DFT results

With DFT-r2SCAN, we obtain for phenacite-type trigermanium tetranitride a calculated largest spacing between adjacent energy levels near the Fermi level of 2.609 eV and a calculated gap between the highest occupied and lowest unoccupied levels of 2.609 eV. With DD-RSH-CAM, we obtain for Rb2CaZnF6 (space group Fm-3m) a calculated largest spacing between adjacent energy levels near the Fermi level of 12.46 eV and a calculated gap between the highest occupied and lowest unoccupied levels of 12.46 eV. With DFT-r2SCAN, we obtain for Cu2GaAlS2Se2 (space group C2) a calculated largest spacing between adjacent energy levels near the Fermi level of 1.339 eV and a calculated gap between the highest occupied and lowest unoccupied levels of 1.339 eV. Calculations on Na-site Pb (PbNa) in orthorhombic Na$_{2}$AgP (space group Cmcm, no. 63) (site fraction 1/16) with MS1 yield a calculated largest spacing between adjacent energy levels near the Fermi level of 0.417 eV and a calculated gap between the highest occupied and lowest unoccupied levels of 0.000 eV. With DFT-HSE06, we obtain for O-site S (SO) in orthorhombic Sr$_{2}$OBr$_{2}$ (space group Ibam, no. 72) (site fraction 1/6) a calculated largest spacing between adjacent energy levels near the Fermi level of 3.990 eV and a calculated gap between the highest occupied and lowest unoccupied levels of 3.990 eV. Calculations on As-site Ge (GeAs) in monoclinic AsSBr (space group P2$_{1}$/m, no. 11) (site fraction 1/8) with mBEEF (remark: doubtful: a missing or small moment may come from starting with too little spin, or none) yield a calculated largest spacing between adjacent energy levels near the Fermi level of 1.340 eV and a calculated gap between the highest occupied and lowest unoccupied levels of 0.000 eV. Measurements on undoped AsSBr (phase not stated) find a band gap of 2.5 eV (thermal gap from conductivity, conductivity versus temperature). Calculations on N-site P (PN) in orthorhombic MgHN (space group Ama2, no. 40) (site fraction 1/16) with DFT-HSE06 yield a calculated largest spacing between adjacent energy levels near the Fermi level of 3.493 eV and a calculated gap between the highest occupied and lowest unoccupied levels of 3.493 eV. Calculations on a neutral O monovacancy (VO) (site 2 of 4) in monoclinic UPb$_{2}$TeO$_{8}$ (space group P2$_{1}$/c, no. 14) (24-atom supercell) with DFT-PBEsol yield a calculated largest spacing between adjacent energy levels near the Fermi level of 1.111 eV and a calculated gap between the highest occupied and lowest unoccupied levels of 1.111 eV. With DFT-PBEsol, we obtain for Be-site Au (AuBe) in beta-beryllium monoxide (site fraction 1/32) a calculated largest spacing between adjacent energy levels near the Fermi level of 3.673 eV and a calculated gap between the highest occupied and lowest unoccupied levels of 0.178 eV. Experimentally, undoped BeO (adamantine) has a band gap of 10.5 eV (300 K). Calculations on monoclinic Rb$_{2}$SiS$_{3}$ (space group C2/m, no. 12) with DFT (LDA) yield a calculated largest spacing between adjacent energy levels near the Fermi level of 2.636 eV and a calculated gap between the highest occupied and lowest unoccupied levels of 2.636 eV. Calculations on a neutral Ge monovacancy (VGe) in cubic Cs$_{2}$GeBr$_{6}$ (space group Fm$\bar{3}$m, no. 225) (36-atom supercell) with r2SCANh yield a calculated largest spacing between adjacent energy levels near the Fermi level of 1.066 eV and a calculated gap between the highest occupied and lowest unoccupied levels of 1.066 eV. Calculations on rhombohedral ordered ZnS$_{0.25}$Te$_{0.75}$ (space group R3m, no. 160) with r2SCAN+D3(BJ) yield a calculated largest spacing between adjacent energy levels near the Fermi level of 0.928 eV and a calculated gap between the highest occupied and lowest unoccupied levels of 0.928 eV. With M06-SX, we obtain for the neutral F interstitial (F$_\text{i}$) in monoclinic K$_{3}$GeSe$_{3}$ (space group C2/m, no. 12) (28-atom supercell) a calculated largest spacing between adjacent energy levels near the Fermi level of 2.040 eV, a M$_{tot}$ per cell of 1 μB and a maximum site-projected spin moment of 0.301 μB. With DFT-HSE06, we obtain for zinc-blende Si$_{0.5}$Ge$_{0.5}$ (space group F$\bar{4}$3m, no. 216) a calculated largest spacing between adjacent energy levels near the Fermi level of 1.226 eV and a calculated gap between the highest occupied and lowest unoccupied levels of 1.226 eV. When Si0.5Ge0.5 (alloy, amorphous) is measured, the optical gap is 1.45 eV (film, hydrogenated a-Si,Ge:H, about 50 at.% Ge, glow discharge, Tauc plot). Calculations on a neutral As-on-Sb antisite (AsSb) (site 1 of 2) in monoclinic Al$_{6}$P$_{3}$AsSb$_{2}$ (space group Pm, no. 6) (24-atom supercell) with DFT-HSE06 yield a calculated largest spacing between adjacent energy levels near the Fermi level of 1.419 eV and a calculated gap between the highest occupied and lowest unoccupied levels of 1.419 eV. Calculations on S substituting for Cl in Cu2Te2O5Cl2 (space group P-4) (25% S) with TPSSh (remark: not the ground state; doubtful) yield a calculated largest spacing between adjacent energy levels near the Fermi level of 1.139 eV. With DFT-HSE06, we obtain for I-site Br (BrI) in tetragonal Rb$_{2}$MgCl$_{2}$I$_{2}$ (space group I4/mmm, no. 139) (site fraction 1/10) a calculated largest spacing between adjacent energy levels near the Fermi level of 4.676 eV and a calculated gap between the highest occupied and lowest unoccupied levels of 4.676 eV. With DFT-r2SCAN, we obtain for a neutral Cd monovacancy (VCd) (site 1 of 4) in tetragonal ordered Cd$_{0.625}$Hg$_{0.375}$Te (space group P$\bar{4}$, no. 81) (32-atom supercell) a calculated largest spacing between adjacent energy levels near the Fermi level of 0.700 eV and a calculated gap between the highest occupied and lowest unoccupied levels of 0.000 eV. Calculations on rhombohedral GeAs$_{2}$Te$_{4}$ (space group R$\bar{3}$m, no. 166) with DFT (LDA) yield a calculated largest spacing between adjacent energy levels near the Fermi level of 0.280 eV and a calculated gap between the highest occupied and lowest unoccupied levels of 0.280 eV. With DFT-HSE06, we obtain for orthorhombic ordered CaSe$_{0.25}$Te$_{0.75}$ (space group Cmmm, no. 65) a calculated largest spacing between adjacent energy levels near the Fermi level of 2.344 eV and a calculated gap between the highest occupied and lowest unoccupied levels of 2.344 eV. Calculations on Zn-site Ti (TiZn) (site 1 of 3) in alpha-trizinc diphosphide (space group P4$_{2}$/nmc, no. 137) (site fraction 1/24) with DFT-HSE06 (remark: doubtful: the run may have ended in a false, metastable or unconverged electronic or spin state) yield a calculated largest spacing between adjacent energy levels near the Fermi level of 0.445 eV and a calculated gap between the highest occupied and lowest unoccupied levels of 0.000 eV. In the lab, undoped Zn3P2 (P42/nmc) shows a band gap of 1.5 eV (300 K, direct). Calculations on Cl substituting for Br in CsO3Br (space group R3m) (1 in 9) with DD-r2SCANH yield a calculated largest spacing between adjacent energy levels near the Fermi level of 8.296 eV and a calculated gap between the highest occupied and lowest unoccupied levels of 8.296 eV. Calculations on a neutral Y vacancy in Y2SSeH2 (space group P-3m1) (24-atom cell) with DFT-r2SCAN (remark: doubtful: the moment doesn't fit the electron count, so bands are partly filled on this k-mesh) yield a calculated largest spacing between adjacent energy levels near the Fermi level of 0.981 eV and a calculated gap between the highest occupied and lowest unoccupied levels of 0.000 eV. Calculations on rhombohedral Ba$_{2}$TlNbO$_{6}$ (space group R$\bar{3}$, no. 148) with vdW-DF3-opt2 yield a calculated largest spacing between adjacent energy levels near the Fermi level of 2.172 eV and a calculated gap between the highest occupied and lowest unoccupied levels of 2.172 eV.